Simulation summary

HgNb₂SnTi₄ (Pmmm) by r²SCAN → density 8.07 g/cm³, cohesive energy 4.58 eV/atom, states at Fermi level 1.07 per eV per atom
Ba₂CoCu₂O₂S₂ (I4/mmm) by r²SCAN → density 5.95 g/cm³, energy above competing phases 90 meV/atom, cohesive energy 4.67 eV/atom
FH₅O₂Si₂ (P1) by r2SCAN+D4 → net moment 0.0 μB per atom
KLi2S2 (I4/mmm) by GGA-PBE → energy of formation -1.0 eV per atom
Eu₂H₅Ir (I4mm) by r²SCAN → energy of formation -0.7 eV per atom
F₃Pb (P4₂/mcm) by r²SCAN → calculated band gap 2.4 eV
NaAgCuF6 (C2/c) by r²SCAN → net moment 0.1 μB per atom
AsCoHf (F4̄3m) by HSE → calculated least direct gap 2.35 eV
Br₆Mn₂Sn (Pnnm) by r2SCAN+U+rVV10 → net moment 0.0 μB per atom
Bi₂O₅V (I4mm) by r2SCAN+rVV10 → largest atomic moment 0.68 μB, magnetisation 0.00 T, lead of parallel spins over the best other order -31 meV per magnetic atom
TeO3 (R-3c) by GGA-PBE → shear modulus 95 GPa, Young's modulus 212 GPa
EuNa₂O₄Sc (R3̄m) by r²SCAN (remark: the magnetic order is undecided) → net moment 0.8 μB per atom